Computed values

r2SCAN meta-GGA predicts that BaCaAg (P2_1/c) has a formation energy of -0.2 eV atom⁻¹.

r²SCAN+rVV10 gives C6ON4 (P21/c) a modulus of rigidity (G) of 6 GPa and a Young's modulus of 15 GPa.

r2SCAN meta-GGA predicts that LaMgGa (P-62m) has a formation energy of -0.5 eV atom⁻¹.

r2SCAN meta-GGA gives the (110) facet of Ca4Hg3Sb (Im-3m) a surface energy of 0.6 J m⁻².

r2SCAN meta-GGA gives Zr5Sn3Se (P6_3/mcm) a modulus of rigidity (G) of 73 GPa and a Young's modulus of 181 GPa.

DFT (PBEsol) gives Bi4InTe7 (P-3m1) a D_calc of 7.79 g/cm3, an energy relative to the most stable decomposition products of 5 meV/atom and an electronic density of states at the Fermi level N(EF) of 0.40 per eV per atom.

r2SCAN meta-GGA predicts that SnSbTe2 (R-3m) (ISPIN = 1) has a formation energy of -0.1 eV atom⁻¹.

r²SCAN+rVV10 predicts that the (001) surface of K3Ca2Cl7 (I4/mmm) has a surface energy of 0.2 J m⁻².

HSE06 hybrid DFT gives witherite (barium carbonate) (Pnma) a calculated direct gap Eg^dir of 6.27 eV and a calculated Eg^SOC of 6.27 eV.

r2SCAN meta-GGA gives LuIn3Al8P12 (P1) a net magnetic moment μ of 0.0 μ_B/atom.

r²SCANh gives Lu6In5SbO18 (P1) a volume of 13 Å³ per atom.

HSE06 hybrid DFT gives Ga8SbAs7 (F-43m) a calculated energy band gap of 0.9 eV.

r2SCAN meta-GGA predicts that the (101) facet of Ti5Nb2Mo5 (C2/m) has a surface energy of 2.4 J m⁻².

r2SCAN meta-GGA predicts that Pr3Co2Sn7 (Cmmm) has a volume of 24 Å³ per atom.

an optimally tuned hybrid with spin-orbit coupling predicts that Ag2InGaS4 (I-4) has a calculated energy band gap of 2.2 eV.

r2SCAN meta-GGA predicts that RaAlF5 (P212121) has a calculated energy band gap of 8.1 eV.